DFT results

## amorphous HfO2 with 6.7 OH per nm², reaction O-H* + InCp → O-In* + CpH (InCp = (cyclopentadienyl)indium) at a full inhibitor layer of (dimethylamino)trimethylsilane (bound by SiMe3(NMe2) + H* → SiC3H9* + C2H7N; 2.5 per nm²), 1.19 nm² cell
r2SCAN+rVV10 results
remark: one patch of a glass that a learned potential made
net Bader charge of the reacting O atom at the TS: -1.32 e
net Bader charge of the reacting H atom at the TS: 0.45 e
net Bader charge of the reacting In atom at the TS: 0.79 e
net Bader charge of the reacting C atom at the TS: -0.20 e

## TiN(111), with a full layer of O in the places of the next N, and H on one O in three, dimethylbis(methylcyclopentadienyl)hafnium adsorbed, 1.62 nm² cell
transition-state theory on optB88-vdW//r2SCAN+rVV10 results
remark: not checked against measurements
Arrhenius parameter E_a of molecular desorption at 250 °C: 1.04 eV
common logarithm of k_des in s⁻¹ for the molecularly adsorbed species leaving intact at 150 °C: 5.1
common logarithm of k_des in s⁻¹ for the molecularly adsorbed species leaving intact at 250 °C: 7.5
common logarithm of k_des in s⁻¹ for the molecularly adsorbed species leaving intact at 350 °C: 9.1
common logarithm of k_des in s⁻¹ for the molecularly adsorbed species leaving intact at 450 °C: 10.2